When the ZnSc8Hf6N15(133) surface (C2/m) is calculated with DFT (r2SCAN), the surface energy is 1.5 J/m². When Hf6WO6N6 (R-3) is calculated with DFT (r2SCAN), the Young's modulus is 284 GPa. We ran r²SCAN with independent particles and HSE06's gap, at 589 nm on 4H-gallium(III) nitride and found that its birefringence at 589 nm, if that lies below the direct gap is 0.016 and its refractive index at 589 nm, if that lies below the direct gap is 2.30. When Ba2InSbO6 (Fm-3m) is calculated with hybrid DFT (HSE06), the formation energy is -2.2 eV per atom. We ran DFT (r2SCAN) on Si3As4O12 (C2) and found that its formation energy is -2.1 eV per atom. When Bi2ZrTiO7 (P41) is calculated with r²SCANh, the calculated least direct gap is 3.88 eV, the calculated band gap with spin-orbit coupling is 3.57 eV, the density is 7.26 g/cm³ and the energy above competing phases is 42 meV/atom. When PdCu3Zn2 (P4/mmm) is calculated with DFT (r2SCAN), the density is 9.38 g/cm³, the energy above competing phases is 35 meV/atom, the cohesive energy is 3.34 eV/atom and the states at Fermi level is 0.31 per eV per atom. We ran HSE06+D3 on PtSnSe4 (P2/c) and found that its calculated least direct gap is 0.89 eV, its density is 7.75 g/cm³ and its energy above competing phases is -17 meV/atom. We ran r²SCAN+rVV10 on RuAsSe (P2_1/c) and found that its volume is 17 Å³ per atom. When iron monoaluminide (P2_13) is calculated with revTPSS, the magnetic moment is 0.9 μB per atom. We ran r²SCAN+rVV10 on the Ag3Mg2AuGe2Te8(101) surface (P-4) and found that its surface energy is 0.4 J/m². We ran Boltzmann equation in r²SCAN+D4, with Cd's mass set to 65.4 on Tm2CdO2Cl4 (P-3m1) (temperature: 300, mass of: Cd, mass: 65.4) and found that its share of the lattice thermal conductivity that is tunnelling between modes at 300 K by the Boltzmann equation in r2SCAN, with one element's mass changed is 2.00 %, its share of the heat-carrying phonons' scattering that is by four-phonon collisions at 300 K by the Boltzmann equation in r2SCAN, with one element's mass changed is 8.0 %, its free path beyond which half of the heat is carried at 300 K by the Boltzmann equation in r2SCAN, with one element's mass changed is 31.9 nm, its lattice thermal conductivity along a at 300 K by the Boltzmann equation in r2SCAN, with one element's mass changed is 10.68 W/(m K), its lattice thermal conductivity along b at 300 K by the Boltzmann equation in r2SCAN, with one element's mass changed is 10.68 W/(m K) and its lattice thermal conductivity along c at 300 K by the Boltzmann equation in r2SCAN, with one element's mass changed is 0.40 W/(m K).